Calculated properties

- Ag$_3$AsS$_4$ [No. 31], As-site Ga, 1 in 4: DFT (LDA) (remark: doubtful: it includes the strain energy of another functional's geometry) substitution energy -1.06 eV
- Ge2Si13C [Cm], P substituting for Si (site 13 of 13), 1 in 39: PET-OMat-S (machine-learned potential) substitution energy -0.06 eV
- Ti4SiN2 [Cmcm], C substituting for N, 1 in 12: DFT (r2SCAN) substitution energy 1.67 eV
- Ni6In2C [P4/mmm], Ge substituting for C, 1 in 4: r2SCAN+rVV10 (remark: doubtful: it includes the strain energy of another functional's geometry) substitution energy 0.73 eV
- Mg2CdSe2Te [Cm], Zn substituting for Cd, 1 in 6: DFT (LDA) (remark: doubtful: it includes the strain energy of another functional's geometry) substitution energy 0.12 eV
- Mg$_2$Pd$_8$Zn [No. 65], Mg-site Li, 1 in 6: r2SCAN+SOC (remark: doubtful: it includes the strain energy of another functional's geometry) substitution energy 0.92 eV
- Sn3PtS3Se5 [P3m1], Bi substituting for Pt, 1 in 4: MS-B86bl (remark: doubtful: it includes the strain energy of another functional's geometry) substitution energy 1.07 eV
- Ba$_5$P$_4$ [No. 64], Ba-site La (14-fold site), 1 in 20: MACE-MPA-0 (machine-learned potential) substitution energy -0.20 eV